Calculated properties

compound  symmetry  theory  mean electron effective mass [electron masses]
GaSr₄ON₃  Pbca  r²SCAN  0.32
MnNa₂I₂Cl₂  C2/m  r²SCAN+U+rVV10  3.00